We ran r2SCAN with HSE06 band edges on an As_O center in B1 MgO (remark: a charge may not be stable; the host's gap may be too narrow; this method missed its lab check) and found that its transition level above valence band (+2/+1) is 1.71 eV and its transition level below conduction band (+2/+1) is 4.83 eV.